Simulation summary

compound & symmetry & method & electronic DOS in a window of about ±0.2 eV centered on the Fermi energy [states/eV per atom] \\
\hline
AlMo4Mg & C2/m, #12 & PBE & 0.784 \\